First-principles data

orthorhombic strontium pyroniobate (010) covered by body-centered tetragonal indium(110) by r²SCAN+rVV10 => minimum atom–atom distance between film and substrate 2.37 Å, interface dipole 0.376 eV
zirconium/amorphous hafnium silicate by DFT (r2SCAN) (remark: a learned potential made the glass; this method failed a lab check: effective work function on HfO₂) => effective work function 4.00 eV
cubic indium oxide (100) covered by cubic tantalum carbide (100) by r²SCAN+rVV10 => minimum atom–atom distance between film and substrate 1.91 Å, interface dipole -2.00 eV
fluorite calcium fluoride (110) on top of sulvanite-type copper vanadium selenide (110) by r²SCAN+rVV10 with HSE06 band edges => ΔEv (CaF2 relative to Cu3VSe4) -4.55 eV, ΔEc (CaF2 relative to Cu3VSe4) 3.25 eV
Pnma PtGe(001) on Fm-3m MgO(100) by r²SCAN+rVV10 => minimum atom–atom distance between film and substrate 2.00 Å, interface dipole 1.91 eV
cubic aluminum phosphide (111)A on top of cubic gallium phosphide (111)B, coincidence cell 3 by r²SCAN+rVV10 with HSE06 band edges => ΔEv (AlP relative to GaP) -0.652 eV, ΔEc (AlP relative to GaP) -0.600 eV; vs observed: the interface of AlP with GaP (zincblende): valence band offset = 0.55 eV (GaP's edge is the higher)
(10-12) PbGe2O6 surface (P-31m) by DFT (r2SCAN) => γ_surf 1.2 J/m²
Pm-3m BaMoO3(100) on F-43m AlSb(100) by r²SCAN+rVV10 with HSE06 band edges (remark: this method failed a lab check: a barrier's change between two metals on one substrate) => Schottky barrier height for electrons 1.06 eV, Schottky barrier height for holes 0.495 eV
In3ClF2 (R3) by derived from HSE06 and from an estimate of the branch point (r²SCAN+rVV10) => shifted branch-point energy relative to the valence band maximum 0.24 eV
ZnCdSe (Zn fraction 0.4375)/MgSSe (Se fraction 0.75) heterojunction, strained to InP (001) by HSE06 + SOC => ΔEc (MgS0.25Se0.75 relative to Zn0.4375Cd0.5625Se) 1.03 eV, ΔEv (Zn0.4375Cd0.5625Se relative to MgS0.25Se0.75) 0.910 eV, computed band gap Eg of Zn0.4375Cd0.5625Se 1.68 eV, computed band gap Eg of MgS0.25Se0.75 3.62 eV
fluorite calcium fluoride (111) covered by fcc aluminum(111), coincidence cell 2 by r²SCAN+rVV10 (remark: this method failed a lab check: work of separation) => separation work 0.348 J/m²
β-(Al0.125Ga0.875)2O3/β-(Al0.75In0.25)2O3 heterojunction, strained to β-Ga2O3 (−201) by a dielectric-dependent hybrid + SOC => ΔEc (β-(Al0.75In0.25)2O3 relative to β-(Al0.125Ga0.875)2O3) 0.826 eV, computed band gap Eg of β-(Al0.125Ga0.875)2O3 5.25 eV, computed band gap Eg of β-(Al0.75In0.25)2O3 6.11 eV
fluorite thorium dioxide (110) covered by cubic zinc sulfide (110) by r²SCAN+rVV10 => separation work 1.35 J/m², minimum atom–atom distance between film and substrate 1.97 Å, interface dipole 2.66 eV
cubic lithium telluride (111) on top of cubic lead titanate (100) by r²SCAN+rVV10 with HSE06 band edges => ΔEv (Li2Te relative to PbTiO3) 1.86 eV, ΔEc (Li2Te relative to PbTiO3) 2.07 eV
PtSi3/amorphous zirconia by DFT (r2SCAN) (remark: a learned potential made the glass) => work function Φ of the detached electrode 4.73 eV, W_sep (unrelaxed) 2.19 J/m²
titanium dioxide (110) (P42/mnm) covered by rutile ruthenium dioxide (100), coincidence cell 4 by r²SCAN+rVV10 => minimum atom–atom distance between film and substrate 2.31 Å, interface dipole 0.421 eV
paratellurite-type tellurium dioxide (101) covered by CuAu(101) by r²SCAN+rVV10 with HSE06 band edges => Schottky barrier height for electrons 1.45 eV
W2Mo2Re (I4/mmm) by DFT-PBEsol => net magnetization 0.0 Bohr magnetons per atom
(010) Lu2Nb4Ga3C3 surface (Cmcm) by DFT (r2SCAN) => γ_surf 1.9 J/m²
B-type pentoxide-type niobium pentoxide (110) covered by rhenium(0001) by r²SCAN+rVV10 with HSE06 band edges => Schottky barrier height for electrons 0.691 eV
cubic strontium fluoride (110) on top of tetragonal barium molybdate (001) by r²SCAN+rVV10 with HSE06 band edges => ΔEv (SrF2 relative to BaMoO4) -1.64 eV, ΔEc (SrF2 relative to BaMoO4) 1.91 eV
rock-salt magnesium oxide (100) covered by fcc copper(111) by r²SCAN+rVV10 (remark: this method failed a lab check: work of separation) => separation work 0.781 J/m²
β-Ta2N(10-10) on top of tetragonal tin dioxide (100), coincidence cell 2 by r²SCAN+rVV10 with HSE06 band edges (remark: this method failed a lab check: a barrier's change between two metals on one substrate) => Schottky barrier height for electrons -0.447 eV, Schottky barrier height for holes 3.30 eV
cubic sodium chloride (110) on top of tetragonal zinc fluoride (100) by r²SCAN+rVV10 with HSE06 band edges => ΔEv (NaCl relative to ZnF2) 1.18 eV, ΔEc (NaCl relative to ZnF2) 1.71 eV